Simulation summary

Calculations on Co2AgAl in P3m1 (+1% uniaxial strain along [1-100]) with PBEsol+DMFT yield a largest local d moment surviving at long times in the paramagnet of 1.292 μB, a max. instantaneous d moment of 1.780 μB and a quasi-particle mass in units of the bare band mass of 3.035. Calculations on ZrTiAs in I4/mmm with PBEsol+DMFT yield a largest local d moment surviving at long times in the paramagnet of 0.222 μB, a max. instantaneous d moment of 1.644 μB and a quasi-particle mass in units of the bare band mass of 1.200. Calculations on Ti$_6$AlGaC$_2$ in Fm-3m with PBEsol+DMFT yield a largest local d moment surviving at long times in the paramagnet of 0.107 μB, a max. instantaneous d moment of 1.600 μB and a quasi-particle mass in units of the bare band mass of 1.191. Calculations on Hf$_2$TiSe$_3$Te$_3$ in P3m1 (under uniaxial strain of +1.5% in the [11-20] direction) with PBEsol+DMFT yield a largest local d moment surviving at long times in the paramagnet of 0.103 μB, a max. instantaneous d moment of 1.521 μB and a quasi-particle mass in units of the bare band mass of 1.099. With PBEsol+DMFT, we obtain for ZrRhP in F-43m a largest local d moment surviving at long times in the paramagnet of 0.000 μB and a max. instantaneous d moment of 1.197 μB. With PBEsol+DMFT, we obtain for HfTiGe$_4$ in Amm2 ((001) in-plane biaxial strain of +2.4%) a largest local d moment surviving at long times in the paramagnet of 0.099 μB, a max. instantaneous d moment of 1.631 μB and a quasi-particle mass in units of the bare band mass of 1.074. With PBEsol+DMFT, we obtain for Ru$_2$GeAl in P4/mmm a largest local d moment surviving at long times in the paramagnet of 0.092 μB, a max. instantaneous d moment of 1.408 μB and a quasi-particle mass in units of the bare band mass of 1.138. With PBEsol+DMFT, we obtain for VC$_2$ in P6/mmm (in the VB$_2$ lattice) a largest local d moment surviving at long times in the paramagnet of 0.339 μB, a max. instantaneous d moment of 1.838 μB and a quasi-particle mass in units of the bare band mass of 1.317. With PBEsol+DMFT, we obtain for Nb$_8$Al in Fmmm a largest local d moment surviving at long times in the paramagnet of 0.136 μB, a max. instantaneous d moment of 1.747 μB and a quasi-particle mass in units of the bare band mass of 1.118. Calculations on LaRuAsO in P4/nmm with PBEsol+DMFT yield a largest local d moment surviving at long times in the paramagnet of 0.089 μB, a max. instantaneous d moment of 1.477 μB and a quasi-particle mass in units of the bare band mass of 1.141. With PBEsol+DMFT, we obtain for CsCl-type ScRu a largest local d moment surviving at long times in the paramagnet of 0.087 μB, a max. instantaneous d moment of 1.418 μB and a quasi-particle mass in units of the bare band mass of 1.103. With PBEsol+DMFT, we obtain for Ba$_2$CuZnO$_4$ in P4/mmm (remark: doubtful: the run may have ended in a false, metastable or unconverged electronic or spin state) a largest local d moment surviving at long times in the paramagnet of 0.600 μB and a max. instantaneous d moment of 0.879 μB.